r2SCAN run on LiAlSiTe₄ [Pm], (001) face, terminated at a different atomic plane (remark: may be polar) finished: surface energy = 0.28 J/m2